Simulation summary

crystal & symmetry & case & functional & smallest-magnitude principal value of the ¹⁷O hyperfine tensor [MHz] & intermediate-magnitude principal value of the ¹⁷O hyperfine tensor [MHz] & ¹⁷O A-tensor eigenvalue of largest magnitude [MHz] & core spin-polarisation contribution to A_iso(¹⁷O) [MHz] \\
\hline
β-Ga2O3 & C2/m & Mg on Ga's site next to Sn on Ga's site, charge +1, spin 1/2, on the Ga site with 6 O at a mean 2.00 Å and the Ga site with 6 O at a mean 2.00 Å, about C1 symmetry, nucleus: O with 3 Ga at 1.84 to 1.96 Å, 3.03 Å from the atom with the most spin & HSE06 & -0.01 & 0.10 & -12.6 & 3.32 \\
HfSiO4 & I41/amd & O-site vacancy next to a substitutional Ti impurity at the Hf site, charge +1, spin 1/2, about Cs symmetry, nucleus: O with 1 Si at 1.62 Å, 1 Ti at 2.07 Å and 1 Hf at 2.29 Å, 2.07 Å from the atom with the most spin, mean of 2 alike & HSE06 & 3.96 & 5.35 & 6.21 & -0.49 \\